Computed values

Within r²SCAN+D4, Mg2Cu3Au in R-3m (remark: doubtful: it includes the strain energy of another functional's geometry) is found to have an E$_{f}$ of -0.21 eV per atom.